Computed values

non-crystalline InGaZnO4, O atom (neighbours Ga at 1.81 Å (which has 4 O), In at 2.12 Å (6 O), In at 2.32 Å (6 O)), quenched, defect-free, sample ID 5, 1 eV broadening applied, energy calibrant: measured ZnO peak by LAK with a full core hole on r2SCAN geometries (remark: not checked against measurements; a learned potential made the glass) => peak cross-section of the O K-edge absorption (1st of 4 peaks) 0.90 Mb, peak cross-section of the O K-edge absorption (2nd of 4 peaks) 0.84 Mb, peak cross-section of the O K-edge absorption (3rd of 4 peaks) 0.43 Mb, peak cross-section of the O K-edge absorption (4th of 4 peaks) 0.44 Mb